Calculated properties

Crystal, Space group, Functional, Sr-site V_zz [×10²¹ V/m²], EFG asymmetry parameter η at the Sr site, Size of the Sr NMR quadrupolar coupling C_Q [MHz], Highest-frequency Sr NQR line [MHz], Pd-site V_zz [×10²¹ V/m²], EFG asymmetry parameter η at the Pd site
Sr2PdZnAl6, R-3, r²SCAN, -7.28, 0.00, 53.7, 8.95, 0.88, 0.00